DFT results

formula	space group	system	theory	remark	result
PH₃ on 2×1-reconstructed Si₀.₅Ge₀.₅(100) with both atoms of each dimer capped by one Cl	-	non-dissociative adsorption, θ = 0.82 nm⁻²	r2SCAN+rVV10	one random arrangement of the alloy	sum of the net atomic Bader charges over the adsorbate 0.01 e; ΔE_vac on adsorption 0.02 eV
β-Ga₂O₃	-	Fe dopant on a Ga site, octahedral Ga site, charge +2, 3 unpaired electrons, no free-carrier scattering, 1e20 defects/cm³, 300 K, relaxation-time approximation	PBEsol (partly with r2SCAN force constants) + T-matrix and Boltzmann transport	the same calculation in r2SCAN missed its lab check on dopants that give free carriers; the defect's scattering is probably a little low; leaves out scattering by the defect's spin or reorientation; the change in the bonds probably reaches beyond the atoms calculated; sensitive to a small gap between the defect's levels	ν at 50% cumulative κ_L 2.1 THz; phonon mean free path at 50% cumulative thermal conductivity 76 nm
melt-quenched amorphous InGaZnO₄ (quench rate 3 K/ps)	-	O atom (bonded to 2 In, 1 Ga and 1 Zn at 1.90 to 2.31 Å), quenched sample no. 5, free of defects	r2SCAN	such values missed their lab check; a learned potential made the glass; the sign means little, as η is near 1	¹⁷O quadrupolar coupling constant C_Q 3.03 MHz; asymmetry parameter η of the electric field gradient tensor 0.90
amorphous In-Ga oxide (In:Ga = 3:1)	-	O atom (bonded to 4 In at 2.08 to 2.28 Å), defect-free, quenched sample 1	r2SCAN with semicore states	such values missed their lab check; a learned potential made the glass	¹⁷O quadrupolar coupling constant C_Q 1.62 MHz
elementary step *MoO₂F₂ + *AlH₂ → *AlH₂F + *MoO₂F on the Mo(110) surface	-	-	optB88-vdW//rev-vdW-DF2	the same calculation in rev-vdW-DF2 missed its lab check; a lower path, on which other bonds change too, may exist	barrier height from the separately adsorbed reactants 0.48 eV
gas-phase dissociation EtOH → CH2CH2OH + H	-	parent molecule: ethanol	CCSD(T)//ωB97X-D3(BJ)	not checked against measurements	bond dissociation energy D_0 4.32 eV
HfO₄Zr	Pc	Zr vacancy, polar orthorhombic phase, Hf and Zr in alternate (001) planes, charge -2, atom: O with 1 O at 1.49 Å, 1 Zr at 2.13 Å and 2 Hf at 2.22 to 2.80 Å, 2.1 Å from the defect	HSE06 ΔSCF on r2SCAN geometries	such values missed their lab check	O 1s XPS chemical shift vs. the equivalent site in the defect-free crystal 1.85 eV; O 1s core-level shift with respect to the site-averaged pristine bulk value 1.62 eV
RuAl	Pm-3m	off-center F on Ru's site	PBEsol + defect scattering theory	not checked against measurements	residual resistivity per atomic percent in the dilute limit 9.30 μΩ cm per at.%
gaseous InF3(SMe2)	-	name: (dimethyl sulfide)trifluoroindium	ωB97M-V without VV10//ωB97X-D3(BJ)	-	molecular dipole moment 6.48 D
MoPt	Pmma	-	LAK	not checked against measurements	resistivity–mean free path product for transport along a, constant-λ approximation 9.35 ×10⁻¹⁶ Ω m²; (ρ₀λ)_b, constant mean free path 7.74 ×10⁻¹⁶ Ω m²; ρ₀λ product along c (constant mean free path approximation) 22.0 ×10⁻¹⁶ Ω m²; direction-averaged ρ₀λ product (constant mean free path approximation) 10.7 ×10⁻¹⁶ Ω m²
unsupported (011) nanosheet comprising 8 cationic layers of orthorhombic Pca21-HfO₂	-	polar direction c, 37 Å² surface cell with 1 F⁻ attached to the positive face and 1 O exchanged for F on the negative face	r2SCAN+rVV10	not checked against measurements	bond length averaged over cation layer 7 counting inward from the face toward which the polarization points 2.133 angstrom; bond length averaged over cation layer 8 counting inward from the face toward which the polarization points 2.073 angstrom
gas-phase silylation Rh(acac)(cod) + SiH4 → Rh(SiH3)(cod) + Hacac	-	Hacac: acetylacetone (enol), acac: acetylacetonate, cod: 1,5-cyclooctadiene	ωB97M-V//ωB97X-D3(BJ)	not checked against measurements	enthalpy of the singlet transition state for step 1 of 2 relative to the separated reactants at 298 K 28.3 kJ mol⁻¹
Al₇BN₈	Cm	Mg dopant on an Al site, ordered-alloy cell, site 4b, N coordination number 4, mean interatomic distance to these N atoms 1.90 Å	r2SCAN with HSE06 band edges	the host's gap may be too narrow; this method missed its lab check	(2+/-) charge transition level above the VBM 1.12 eV; (2+/-) charge transition level below the CBM 3.97 eV
dissociation of Al(CH₃CH(CH₂)CH₃)F* into Al(CH₃CH(CH₂)CH₃)* and F* on Al/Co-terminated CoAl(110)	-	-	r2SCAN+rVV10//rev-vdW-DF2	the same calculation in rev-vdW-DF2 missed its lab check; the slab's lower magnetic state isn't used	forward barrier E_a,fwd, referenced to the adsorbed reactant 0.51 eV
MgO	Fm-3m	Re on Mg's site	HSE06	-	zero-phonon energy for hole capture at a centre of charge +1 3.61 eV; relaxation energy E_rel (hole capture, initial charge +1) 1.18 eV; mean phonon energy E_ph for capture of a hole by the +1 charge state 79 meV; lower limit of the Huang-Rhys parameter for hole capture at q = +1 14.8; classical barrier for nonradiative hole capture in charge state +1 1.25 eV; peak photon energy emitted if hole capture by the +1 charge state is radiative 2.43 eV
the aqueous cleavage of the Sc-O bond of ScF2(H2O)-OSc(OH)2(H2O) (a cluster model of Sc2O3) by F⁻	-	3 further explicit waters, etchant at 1 mol/L, an alternative to the lowest path found, a path on which the metal first binds the new group	ωB97M-V/C-PCM//B3LYP-D4	this method missed its lab check; the metal has fewer neighbors than in many solids, so may react far more easily than its film; the metal may hold too few waters; ωB97M-V's barriers on metals are below measured ones; forms with a further bridge, which can be much lower, were left out	maximum Gibbs energy rise from the reactants or any minimum to a later transition state at 25 °C 62.8 kJ mol⁻¹
amorphous indium gallium zinc oxide with an atomic ratio of In:Ga:Zn = 4:2:3	-	In atom (bonded to 5 O and 1 H; to 6 O without the defect; 2.02 Å from the defect) at an O vacancy holding one H (charge -1; as H on metal; the missing O was bonded to 2 In and 2 Zn; nearest metals In at 2.1 Å, Zn at 2.2 Å, Zn at 2.3 Å, In at 2.4 Å and In at 2.8 Å)	LAK on r2SCAN geometries	such values missed their lab check, which had only other elements; a learned potential made the glass; it may ionize in a larger cell; metals trap two of the electrons, and in HSE06 such forms are almost never as stable as charge +1	¹¹⁵In NQCC (C_Q) 170 MHz
rutile O₂Sn	P4₂/mnm	H interstitial complexed with an In dopant on a Sn site, global-minimum configuration found for each charge state	DD-r2SCAN	not checked against measurements	relaxation volume of the defect with charge 0 5.9 Å^3; rate of change of formation energy with (001) in-plane biaxial tensile strain at charge 0 -109 meV/%; rate of change of the formation energy with uniaxial-stress tensile strain along [100], q = 0, lowest value over orientations -48 meV/%; dE_f/dε for uniaxial stress ∥ [100] (ε > 0 in tension, q = 0, max. over orientations) 4 meV/%
random zinc-blende Cd0.5Zn0.5Te alloy	-	-	r2SCAN	-	a-axis length 6.333 angstrom; average Cd-Te nearest-neighbor distance 2.824 angstrom; average Te-Zn nearest-neighbor distance 2.667 angstrom
B₇ReY₃	Cmcm	r2SCAN-relaxed structure, a < c < b	r2SCAN with spin–orbit coupling	-	v_F (Fermi-surface average) 2.35 ×10⁵ m/s
amorphous Si₄₄O₆₆ cell representing SiOₓ at x = 1.5	-	reaction Si-O + H2O → Si-OH + H-O of one molecule with one Si-O bond, single typical site: bond length 1.63 Å, Si under attack with 4 O neighbors, departing O with 2 Si neighbors and a bond angle of 156°	r2SCAN on r2SCAN+rVV10 geometries	not checked against measurements; the glass is a bond-switching model	pre-reaction complex (PRC) formation energy from the free gas molecule and the empty glass host -0.27 eV
amorphous indium gallium zinc oxide with an atomic ratio of In:Ga:Zn = 3:1:2	-	Zn atom (bonded to 4 O; 3.82 Å from the defect) at an O vacancy holding one H (charge +1; as H on metal; the missing O was bonded to 2 In, 1 Ga and 1 Zn; nearest metals In at 2.0 Å, In at 2.2 Å, Ga at 2.3 Å, Zn at 2.9 Å and Ga at 3.3 Å)	r2SCAN	not checked against measurements; a learned potential made the glass; without the cell's charged background, about 0.2 eV higher per unit of positive charge; with the core hole its sign may differ	initial-state chemical shift of the Zn 1s binding energy from its mean in the defect-free film -0.18 eV; ΔE_B(Zn 1s, initial state) with respect to the same site in the defect-free cell 0.26 eV
gas-phase oxygen transfer Ir(acac) + N2O → IrO(acac) + N2	-	acac: acetylacetonate	PW6B95-D3(BJ)//ωB97X-D3(BJ)	the same calculation in ωB97M-V missed its lab check on transition metals' reaction enthalpies; strong spin-orbit coupling is left out	enthalpy of reaction at 298 K -314.1 kJ mol⁻¹
gas-phase ion-pair formation e⁻ + ZrF4(SMe2) → ZrF3(SMe2)⁺ + F⁻ + e⁻	-	-	B2GP-PLYP-D3(BJ)//ωB97X-D3(BJ)	not checked against measurements	minimum energy thermochemically required for the reaction at 0 K 9.18 eV
methyl-terminated amorphous SiO₂ with residual OH (2.8 Si-CH₃ and 1.4 OH per nm²), a model of SiOCH	-	reaction OH* + tBuCOOH → O2CtBu* + H2O (tBuCOOH = pivalic acid), surface cell area 1.45 nm²	r2SCAN+rVV10	not checked against measurements; one patch of a glass that a learned potential made; the slab may have a lower form	reaction energy from the separated reactants to the adsorbed products -0.20 eV; reaction energy from the separated reactants to the separated products -0.04 eV; gaseous product desorption energy 0.15 eV
W(100) with one top-layer W atom replaced by Ag	-	-	rev-vdW-DF2	-	vertical position of Ag above the clean surface's outermost atoms 0.31 angstrom; shift of Ag from its lattice site 0.40 angstrom; nearest-neighbor Ag–W distance 2.87 angstrom; Ag Bader charge -0.33 e; maximum displacement of the host atoms 0.27 angstrom
Ir_4 cluster supported on a MoTe₂ monolayer	-	most stable structure located, not reacted with the substrate	PBEsol	the same calculation in r2SCAN+rVV10 missed its lab check; rests on an intact structure that is metastable against reacting with the surface	energy per atom to break the cluster up completely into isolated adatoms on the surface 1.18 eV; reaction energy for cluster(N) → cluster(N−1) + isolated adatom, all adsorbed 2.29 eV; formation energy per atom relative to the bulk metal 2.93 eV; E_bind per atom, free-atom reference (positive = stable) 5.44 eV; E_frag (2 + 2 atoms, fragments adsorbed) 3.74 eV
F on O's site in amorphous In-Zn oxide (In:Zn = 5:1)	-	at an O site originally bonded to In at 2.04 Å, In at 2.11 Å, In at 2.15 Å	DD-PBE0	a learned potential made the glass; not checked against measurements; one site in one model	O vacancy filling energy relative to ½F₂ (q = 0 empty, q = +1 filled, E_F at the CBM, negative if exothermic) -4.53 eV; O vacancy filling energy relative to ½F₂ (q = +2 empty, q = +1 filled, E_F at the CBM, negative if exothermic) -4.52 eV
polar orthorhombic (Pca21) Hf0.5Zr0.5O2 with Ce on 6.25% of the cation sites	-	(001) film at +1% biaxial strain, one quasi-random Hf15Zr15Ce2O64 cell, single domain, axis 1 the long one and 3 along the polarization as counted from fluorite	r2SCAN+rVV10	-	clamped-ion piezoelectric constant e33 0.62 C m⁻²; e33 − e33^(0), with e33^(0) the clamped-ion term -2.53 C m⁻²; clamped-ion elastic stiffness C33 421 GPa
AlRh	Pm-3m	Al self-interstitial, near-⟨01-1⟩ Al-Al split interstitial on the Al site	r2SCAN + dilute-defect thermodynamics with r2SCAN vibrations	not checked against measurements	log10 of the equilibrium defect site fraction (per lattice site) at 400 °C, on-stoichiometry -54.2; log10 of the equilibrium defect site fraction (per lattice site) at 400 °C, 0.2 at.% Al excess -48.9; log10 of the equilibrium defect site fraction (per lattice site) at 400 °C, 0.2 at.% Rh excess -59.5
Sc at the (10-11)[1-210] symmetric tilt grain boundary in hcp Ru	-	substituting for Ru, 2.53 solute atoms per nm²	PBEsol + Landauer transport	the same calculation in r2SCAN missed its lab check on pure metals' clean boundaries; may not be converged	ΔRA relative to the clean boundary 0.212 fΩ m²; area-specific resistance 0.495 fΩ m²; mean electron reflection probability 44.4 %; Landauer conductance divided by cross-sectional area 0.8975 ×10¹⁵ S/m²
SiI₃OC(CH₃)(CHC(CH₃)(O)) adsorbed at the Si-terminated (111) face of CoSi₂	-	-	detailed balance with unit sticking on r2SCAN+rVV10//rev-vdW-DF2	the same calculation in rev-vdW-DF2 missed its lab check on binding energies; a lower, chelated state may have been missed	log10 of the rate constant for desorption in s⁻¹ at 200 °C 2.2; log10 of the rate constant for desorption in s⁻¹ at 300 °C 5.3; log10 of the rate constant for desorption in s⁻¹ at 400 °C 7.5